We ran HISS + transition-state theory with a kT/h prefactor on a regular Si-O bond near the interface of nitrided SiO2 on 4H-SiC(11-20) (0.7 Å into the amorphous SiO2 from interface 1, total charge 0, reaction: Si-O + H2O → Si-OH + H-O) (remark: one path at one site in one model; may include a change elsewhere in the stack; not checked against measurements) and found that its order of magnitude, log10(k/s⁻¹), of the forward rate with zero-point vibrational energy correction at 125 °C is -4.0, its order of magnitude, log10(k/s⁻¹), of the forward rate with zero-point vibrational energy correction at 400 °C is 3.1, its log10 of the ZPE-corrected reverse rate constant in s⁻¹ at 125 °C is 10.4 and its log10 of the ZPE-corrected reverse rate constant in s⁻¹ at 400 °C is 11.6.
We ran r2SCAN + transition-state theory with a kT/h prefactor on Si_db (back-bonded to three O) near the interface of a nitrided SiO₂ film on a Si(110) substrate (6.1 Å into the amorphous SiO2 from interface 1, total charge 0, reaction: Si• + H2 → Si-H + H) (remark: one path at one site in one model; the same calculation in HSE06 missed its lab check) and found that its order of magnitude, log10(k/s⁻¹), of the forward rate with zero-point vibrational energy correction at 125 °C is 8.6 and its order of magnitude, log10(k/s⁻¹), of the forward rate with zero-point vibrational energy correction at 400 °C is 10.6.